| compound | case | functional | remark | forward-switching intrinsic Ec, from the steepest gradient of the energy–polarization path [MV/cm] | homogeneous-switching coercive field from the path's steepest slope, backward [MV/cm] |
|---|---|---|---|---|---|
| polar Pca2₁ orthorhombic HfO2 | -2% biaxially strained (111) film, homogeneous polarization reversal along the T-phase path | r2SCAN meta-GGA | the same calculation in r2SCAN+rVV10 missed its lab check; real films switch at far lower fields | 13.5 | 13.7 |
| polar o-ZrO2 co-doped on the cation sublattice with Ga (6.25%) and Ta (6.25%) | unstressed, a single quasi-random Zr28Ga2Ta2O64 supercell, uniform P reversal in which polar and spacer layers trade places | r²SCAN+rVV10 | this method missed its lab check; another path to the same state is lower; real films switch at far lower fields | 11.9 | 9.9 |
| polar orthorhombic (Pca21) Hf0.5Zr0.5O2 with La on 3.12% of the cation sites, Y on 3.12% of the cation sites and compensating vacancies on 1.56% of the O sites | stress-free, one quasi-random Hf15Zr15LaYO63 cell, uniform polarization reversal with the polar and spacer layers swapping roles | r²SCAN+rVV10 | this method missed its lab check; another path to the same state is lower; real films switch at far lower fields | 16.4 | 14.2 |
| polar orthorhombic (Pca21) Hf0.5Zr0.5O2 with Al on 3.12% of the cation sites and Ta on 3.12% of the cation sites | stress-free, one quasi-random Hf15Zr15AlTaO64 cell, uniform polarization reversal through the tetragonal structure | r²SCAN+rVV10 | this method missed its lab check; real films switch at far lower fields | 12.4 | 12.3 |
| Hf0.5Zr0.5O2:Ca (Pca2₁, 6.25% cation-site substitution, 3.12% of O sites vacant for charge balance) | unstressed, a single quasi-random Hf15Zr15Ca2O62 supercell, uniform P reversal in which polar and spacer layers trade places | r²SCAN+rVV10 | this method missed its lab check; real films switch at far lower fields | 7.7 | 3.8 |
| Sc-substituted wurtzite GaN (8.33% cation-site substitution) | Ga44Sc4N48 SQS (one configuration), (0001) film strained biaxially by +1%, homogeneous +P to -P or reverse switching through the layered hexagonal structure | GGA-PBEsol | the same calculation in r2SCAN+rVV10 missed its lab check; real films switch at far lower fields | 35.0 | 35.1 |
| ZrO2:Sr (Pca2₁, 3.12% cation-site substitution, 1.56% of O sites vacant for charge balance) | (001) layer under equibiaxial strain of +2%, one Zr31SrO63 special quasi-random cell, domain-wall-free polarization reversal through the tetragonal phase | r²SCAN+rVV10 | this method missed its lab check; the tetragonal structure is no minimum here, so the path may pass by others; real films switch at far lower fields | 7.1 | 3.7 |
| Y-doped wurtzite AlN with Y on 16.7% of cation sites, filling adjacent (0001) planes one after another | no applied stress, Al40Y8N48 supercell, polarization reversed uniformly by way of the layered hexagonal phase | r²SCAN+rVV10 | this method missed its lab check; real films switch at far lower fields | 30.2 | 30.1 |
| Hf0.5Zr0.5O2:Yb (Pca2₁, 6.25% cation-site substitution, 1.56% of O sites vacant for charge balance) | cell relaxed to zero stress, single Hf15Zr15Yb2O63 SQS, all units switched together through Pbcm, oxygen penetrating the cation planes | r2SCAN meta-GGA | the same calculation in r2SCAN+rVV10 missed its lab check; real films switch at far lower fields | 18.2 | 17.0 |
| polar Pca2₁ orthorhombic ZrO2 | -2% biaxially strained (111) film, homogeneous polarization reversal along the T-phase path | r²SCAN+rVV10 | this method missed its lab check; real films switch at far lower fields | 9.1 | 9.0 |